First-principles data

HISS run on Zn_Hf near the a-HfO₂/a-In₃GaZn₂O₈ interface, a-HfO₂ side, 5.4 Å from interface 1, site with 6 O nearest neighbors (remark: one site in one model; a metastable level in HSE06; involves a charge at which the stack's own anions bond to each other; the same calculation in HSE06 missed its lab check) finished: trap energy ET − EV for the 0/-1 transition, with respect to the a-In₃GaZn₂O₈ valence band = 2.23 eV
HSE06 hybrid DFT run on an O vacancy with added S near the interface of amorphous Al2O3 on amorphous In3GaZn2O8, 0.4 Å into the amorphous Al2O3 from interface 1 (remark: one site in one model; one charge is only metastable; the passivant doesn't stay bonded at the defect; its depth differs with its charge; this method missed its lab check) finished: trap energy ET − EV for the +4/+3 transition, with respect to the a-In₃GaZn₂O₈ valence band = 2.63 eV